First-principles data

Compound; Case; Theory; Remark; Result
hydroxylated m-HfO2(-111), OH_t = 2.3 nm⁻² and OH_br = 2.3 nm⁻² (t = terminal, br = bridging); reaction O-H* + SiMe3(OMe) → O-SiMe3* + MeOH (first ligand exchange), surface cell area 1.31 nm²; rev-vdW-DF2//r2SCAN+rVV10; "r2SCAN+rVV10 missed its lab check on barriers; the barrier may be largely the molecule's release from another site; the path ends above the lowest product, and the step's own rise may be far lower; the saddle covers only part of the step"; overall barrier (largest rise from any state to a later one, desorption included) 1.17 eV
SiMe3Cl adsorbed on α-cristobalite SiO2(101) with 4.9 NH2 per nm²; molecular adsorbate, areal density 0.61 nm⁻²; r2SCAN+rVV10; the surface is metastable, as it has a lower form; "deformation energy of the surface 0.05 eV; deformation energy of the adsorbate 0.03 eV; interaction energy of the deformed adsorbate and surface -0.56 eV; nonlocal dispersion term of the adsorption energy -0.30 eV"